First-principles data

r2SCANh gives triclinic Ca8Ge7PO24 (P-1) a ΔHf of -2.44 eV per atom.

HSE06+D3 predicts that cubic Zr3Ni3Sb4 (I-43d) has a ΔHf of -0.93 eV per atom.

r2SCAN+rVV10 predicts that BaTeS3 (Pnma) has a ΔHf of -1.09 eV per atom.

r2SCAN predicts that Rb3Ta(O2)4 (I-42m) has a ΔHf of -1.56 eV per atom.